Calculated properties

crystal  symmetry  method  ε$_{1}$ at 633 nm  imaginary relative permittivity (2nk) at 633 nm
BaSrPdAu  Amm2  r²SCAN  -2.8  11